First-principles data

Within PBE, O3-ScNaO2 is found to have a modulus of elasticity in shear of 70 GPa and an elastic modulus of 171 GPa.